{"compound": "Nb6AlSb", "space_group": "F4132, #210", "system": "2:2 superlattice", "method": "r2SCAN", "density ρ [g/cm3]": 8.174, "average nearest-neighbor distance [Å]": 2.696, "cell length a [Å]": 10.47, "average distance between Al and its 12 nearest neighbours [Å]": 2.881, "average distance between Sb and its 12 nearest neighbours [Å]": 2.973}
{"compound": "ordered TiTa0.5Nb0.5Bi", "space_group": "P4mm, #99", "system": "1:1 superlattice", "method": "r2SCAN", "density ρ [g/cm3]": 11.06, "average nearest-neighbor distance [Å]": 2.898, "cell length a [Å]": 3.609, "unit cell dimension c [Å]": 9.080, "average distance between Nb and its 10 nearest neighbours [Å]": 2.998, "average distance between Ta and its 10 nearest neighbours [Å]": 2.994}
{"compound": "ordered InSe0.5S0.5", "space_group": "P4/mmm, #123", "system": "1:1 superlattice", "method": "r2SCAN", "density ρ [g/cm3]": 5.940, "average nearest-neighbor distance [Å]": 2.874, "cell length a [Å]": 4.065, "unit cell dimension c [Å]": 5.763, "average distance between Se and its 6 nearest neighbours [Å]": 2.877, "average distance between S and its 6 nearest neighbours [Å]": 2.877}
{"compound": "VFe2NiPt", "space_group": "P2/m, #10", "system": "1:1 superlattice", "method": "PBEsol", "remark": "doubtful", "density ρ [g/cm3]": 11.43, "average nearest-neighbor distance [Å]": 2.501, "cell length a [Å]": 5.751, "b-axis lattice constant [Å]": 3.598, "unit cell dimension c [Å]": 5.851, "conventional unit-cell parameter β [°]": 91.62}
{"compound": "Ba2Sr2Hg3Ga", "space_group": "Pmm2, #25", "system": "1:1 superlattice", "method": "r2SCAN", "density ρ [g/cm3]": 6.650, "average nearest-neighbor distance [Å]": 3.274, "cell length a [Å]": 4.406, "b-axis lattice constant [Å]": 5.139, "unit cell dimension c [Å]": 12.37, "average distance between Sr and its 7 nearest neighbours [Å]": 3.462}
{"compound": "KNaTe", "space_group": "P4/nmm, #129", "method": "HSE06", "density ρ [g/cm3]": 2.989, "average nearest-neighbor distance [Å]": 3.267, "cell length a [Å]": 5.039, "unit cell dimension c [Å]": 8.300, "average distance between Te and its 9 nearest neighbours [Å]": 3.435}
{"compound": "ordered ZnSe0.5S0.5", "space_group": "P4/mmm, #123", "system": "3:3 superlattice", "method": "r2SCAN", "density ρ [g/cm3]": 5.721, "average nearest-neighbor distance [Å]": 2.523, "cell length a [Å]": 3.679, "unit cell dimension c [Å]": 15.56, "average distance between Se and its 6 nearest neighbours [Å]": 2.633, "average distance between S and its 6 nearest neighbours [Å]": 2.564}
{"compound": "SrCaF4", "space_group": "P4/mmm", "system": "1 + 1 superlattice", "method": "HSE06", "density ρ [g/cm3]": 3.764, "average nearest-neighbor distance [Å]": 2.419, "cell length a [Å]": 3.982, "unit cell dimension c [Å]": 5.666, "average distance between Ca and its 8 nearest neighbours [Å]": 2.406, "average distance between Sr and its 8 nearest neighbours [Å]": 2.482}
{"compound": "Ga2AlBP3Sb", "space_group": "P3m1, #156", "system": "2:2 superlattice", "method": "r2SCAN", "density ρ [g/cm3]": 4.064, "average nearest-neighbor distance [Å]": 2.288, "cell length a [Å]": 3.802, "unit cell dimension c [Å]": 25.58, "average distance between Al and its 4 nearest neighbours [Å]": 2.383, "average distance between B and its 4 nearest neighbours [Å]": 2.238}
{"compound": "ordered Mg0.75Zn0.25Se", "space_group": "P-43m, #215", "method": "HSE06", "density ρ [g/cm3]": 3.701, "average nearest-neighbor distance [Å]": 2.520, "cell length a [Å]": 5.884, "average distance between Se and its 4 nearest neighbours [Å]": 2.548}
{"compound": "ordered CdTe0.5S0.5Se2", "space_group": "C2/m, #12", "system": "2:2 superlattice", "method": "r2SCAN", "density ρ [g/cm3]": 5.858, "average nearest-neighbor distance [Å]": 2.652, "cell length a [Å]": 7.553, "b-axis lattice constant [Å]": 3.846, "unit cell dimension c [Å]": 27.34, "conventional unit-cell parameter β [°]": 90.97}
{"compound": "MnCoFe2Al8", "space_group": "P4/mmm, #123", "system": "2:2 superlattice", "method": "PBEsol", "density ρ [g/cm3]": 4.839, "average nearest-neighbor distance [Å]": 2.479, "cell length a [Å]": 2.993, "unit cell dimension c [Å]": 33.81, "average distance between Mn and its 8 nearest neighbours [Å]": 2.492, "average distance between Co and its 8 nearest neighbours [Å]": 2.479}
{"compound": "SnAu", "space_group": "P6/mmm", "system": "2 + 2 superlattice", "method": "r2SCAN", "density ρ [g/cm3]": 11.39, "average nearest-neighbor distance [Å]": 2.727, "cell length a [Å]": 3.058, "unit cell dimension c [Å]": 11.37, "average distance between Sn and its 8 nearest neighbours [Å]": 3.033, "average distance between Au and its 8 nearest neighbours [Å]": 2.975, "experiment": "SnAu (P63/mmc): density 11.833 g/cm³ (287.8 K, specific gravity of alloy at this composition)"}
{"compound": "Co3Ni3Cu2", "space_group": "Pmn21, #31", "system": "2:2 superlattice", "method": "PBEsol", "density ρ [g/cm3]": 9.379, "average nearest-neighbor distance [Å]": 2.435, "cell length a [Å]": 8.058, "b-axis lattice constant [Å]": 4.965, "unit cell dimension c [Å]": 4.249, "average distance between Ni and its 12 nearest neighbours [Å]": 2.466}
{"compound": "V6PdPt", "space_group": "Pm-3, #200", "system": "1:1 superlattice", "method": "r2SCAN", "density ρ [g/cm3]": 9.219, "average nearest-neighbor distance [Å]": 2.458, "cell length a [Å]": 4.782, "average distance between Pt and its 12 nearest neighbours [Å]": 2.672, "average distance between Pd and its 12 nearest neighbours [Å]": 2.674}
{"compound": "Ba2PtAu", "space_group": "R3m, #160", "method": "r2SCAN", "density ρ [g/cm3]": 6.843, "average nearest-neighbor distance [Å]": 3.048, "cell length a [Å]": 4.749, "unit cell dimension c [Å]": 24.85, "average distance between Au and its 3 nearest neighbours [Å]": 2.742}